Simulation summary

r²SCAN+U run on Na₂Ni₂TeO₆ (C2/m) finished: separation of the two highest valence bands in the VBM spin channel = 0.00 eV